Computed values

[DFT (r2SCAN)] Sn8Al15NiO32 (space group No. 1): ρ_calc = 4.05 g/cm3, energy above the convex hull of competing phases = 132 meV/atom, cohesive energy per atom = 5.70 eV atom⁻¹